Simulation summary

## near-interface oxygen vacancy in the Al2O3/In-terminated InP(001) stack, 1.1 Å into the amorphous Al2O3 from interface 1, the upper cation-terminated (001) face of InP against Al2O3, total charge +1, reaction: H in the O vacancy → the vacancy + H on a nearby anion
r2SCAN + transition-state theory with a kT/h prefactor results
remark: one path at one site in one model; not checked against measurements
base-10 logarithm of the zero-point-corrected forward rate in s⁻¹ at 125 °C: -6.0
base-10 logarithm of the zero-point-corrected forward rate in s⁻¹ at 400 °C: 1.9

## the gas-phase ligand exchange NbH2F3 + SiH4 → NbH3F2 + SiH3F
ωB97M-V//ωB97X-D3(BJ) results
remark: not checked against measurements
enthalpy of reaction at 298 K: -1.3 kJ mol⁻¹
Gibbs free energy of the products relative to the reactants at 100 °C and 1 bar: -6.3 kJ mol⁻¹
Gibbs free energy of the products relative to the reactants at 200 °C and 1 bar: -7.7 kJ mol⁻¹
Gibbs free energy of the products relative to the reactants at 300 °C and 1 bar: -9.1 kJ mol⁻¹
Gibbs free energy of the products relative to the reactants at 400 °C and 1 bar: -10.5 kJ mol⁻¹

## CdTe (F-43m) with In on 1.56% of the Cd sites (2.3×10²⁰ cm⁻³), periodic array of neutral dopants, at the undoped r2SCAN+rVV10 lattice, no spin-orbit coupling
r²SCAN results
remark: not checked against measurements; one dopant per cell can't show mixed charge states
free-electron-to-donor ratio n/ND: 1

## an extra He atom in amorphous Ti35Si22N43, mean over cells, without zero-point energy
PBEsol on rescaled r2SCAN geometries results
remark: not checked against measurements; for H in metallic glasses such barriers are mostly above the measured ones; a learned potential made the glass
Ea,perm per atom (He gas reference): 2.55 eV

## rhodium (Fm-3m), randomly distributed Mg_Rh substitutional defects, N_defects/N_sites = 2.9/100
r2SCAN on PBEsol geometries results
estimated relative weight of Rh states in the Fermi-level PDOS: 100 %
estimated relative weight of Mg states in the Fermi-level PDOS: 0.0 %

## polar orthorhombic (Pca21) Hf0.5Zr0.5O2 with N on 3.12% of the anion sites and compensating vacancies on 1.56% of the O sites, (111) film at 0% biaxial strain, one quasi-random Hf16Zr16O61N2 cell
LDA results
remark: not checked against measurements
calculated band-gap energy (counting any defect levels): 3.27 eV

## hydroxylated α-Al2O3(1-102), with 4.1 terminal OH and 4.1 bridging OH per nm², reacted HF (split into F (on Al) and H (on O)), coverage 0.82 per nm²
r2SCAN on r2SCAN+rVV10 geometries results
remark: other products may be lower
adsorbate-induced vacuum level shift relative to the adsorbate-free surface: 0.03 eV

## ligand-loss step Al(N(CH3)2)3F(ad) → Al(N(CH3)2)2F(ad) + N(CH3)2(ad) on the Al/Ru-terminated RuAl(110) slab
RPBE//rev-vdW-DF2 results
energy barrier for the surface reaction from the adsorbed initial state: 0.19 eV

## ordered Hf0.5Zr0.5O2 (Pc), fluorine–gallium complex (F_O–Ga_Hf), polar orthorhombic phase, Hf and Zr in alternate (001) planes, charge +1, spin 1/2, on the O site with 2 Hf and 1 Zr at a mean 2.11 Å, about C1 symmetry, nucleus: O with 1 Ga at 2.02 Å, 1 Zr at 2.37 Å and 1 Hf at 2.40 Å, with the most spin
PBEsol on HSE06 geometries results
remark: a lower, rearranged state exists
¹⁷O A_iso: -27.7 MHz
A_dip(¹⁷O) (A∥ = A_iso + 2A_dip): -91.6 MHz
CQ(¹⁷O): -8.14 MHz
local spin population from Voronoi analysis: 0.626 electrons

## Si-doped wurtzite Zn0.67Mg0.33O with Si on 4.17% of cation sites and charge-compensating vacancies on 4.17% of cation sites, relaxed lattice parameters and positions (zero stress), one Zn28Mg16Si2O48 SQS, no configurational averaging
r2SCAN+rVV10 results
Q_Bader(Zn), mean: 1.28 e
Q_Bader(Mg), mean: 1.74 e
Q_Bader(Si), mean: 3.30 e
Q_Bader(O), mean: -1.46 e

## amorphous indium zinc oxide with an atomic In:Zn ratio of 2:1, O atom (bonded to 3 In and 1 Zn at 1.94 to 2.22 Å), defect-free quenched configuration #4
r²SCAN results
remark: such values missed their lab check; a learned potential made the glass
NQCC C_Q for ¹⁷O: -2.66 MHz
asymmetry parameter of the nuclear quadrupole interaction: 0.03

## amorphous 1:2:1 indium-gallium-zinc oxide, O atom (bonded to 1 Ga and 3 Zn at 1.87 to 2.06 Å), defect-free quenched configuration #7
r²SCAN results
remark: such values missed their lab check; a learned potential made the glass
NQCC C_Q for ¹⁷O: -2.77 MHz
asymmetry parameter of the nuclear quadrupole interaction: 0.54